formula; case; theory; result
gaseous SiF2(NH3)⁺; doublet, cation of: amminedifluorosilicon; ωB97X-D3(BJ); "q_Hirshfeld(Si) 0.70 e; Hirshfeld atomic charge of each F -0.13 e; stockholder (Hirshfeld) charge on the ammine group 0.57 e; Hirshfeld ρs(Si) 0.77; spin population (Hirshfeld) of each fluorine atom 0.07; sum of Hirshfeld atomic spin populations over the NH3 ligand 0.10"
gaseous Si(NH2)3; name: triamidosilicon; ωB97X-D3(BJ); "q_Hirshfeld(Si) 0.31 e; Hirshfeld q(NH2) per ligand -0.10 e; Hirshfeld ρs(Si) 0.67; Hirshfeld spin population on each NH2 ligand 0.11"
gaseous SiMe2(iPr); name: isopropyldimethylsilicon; ωB97X-D3(BJ); "q_Hirshfeld(Si) 0.26 e; Hirshfeld group charge of each methyl ligand -0.09 e; Hirshfeld partial charge of the i-Pr group -0.08 e; Hirshfeld ρs(Si) 0.75; Hirshfeld Nα − Nβ for each methyl ligand 0.08; Hirshfeld spin population on the isopropyl ligand 0.09"
gaseous SiH2(OH)2⁺; doublet, cation of: dihydroxysilane; ωB97X-D3(BJ); "q_Hirshfeld(Si) 0.70 e; Hirshfeld charge on each terminal H atom bonded to the central Si 0.12 e; q_Hirshfeld per OH ligand 0.03 e; Hirshfeld ρs(Si) 0.23; integrated spin density per monoatomic H ligand of the central Si (Hirshfeld partitioning) 0.3; Hirshfeld spin per OH ligand 0.08"
gaseous SiCl2(thf); name: dichloro(tetrahydrofuran)silicon; ωB97X-D3(BJ); "q_Hirshfeld(Si) 0.12 e; minimum Hirshfeld atomic charge q(Cl) -0.22 e; maximum Hirshfeld partial charge among the Cl atoms -0.20 e; Hirshfeld charge on the tetrahydrofuran ligand 0.31 e"
gaseous SiF2ClI⁻; doublet, anion of: chlorodifluoroiodosilane; ωB97X-D3(BJ); "q_Hirshfeld(Si) 0.23 e; Hirshfeld atomic charge of each F -0.24 e; q_Hirshfeld(Cl) -0.32 e; q_Hirshfeld(I) -0.42 e; Hirshfeld ρs(Si) 0.49; spin population (Hirshfeld) of each fluorine atom 0.02"
gaseous SiI⁺; singlet, cation of: iodosilylidyne radical; ωB97X-D3(BJ); "q_Hirshfeld(Si) 0.67 e; q_Hirshfeld(I) 0.33 e"
gaseous SiF3(StBu); name: (tert-butanethiolato)trifluorosilane; ωB97X-D3(BJ); "q_Hirshfeld(Si) 0.52 e; Hirshfeld atomic charge of each F -0.18 e; Hirshfeld charge on the tert-butanethiolato ligand 0.03 e"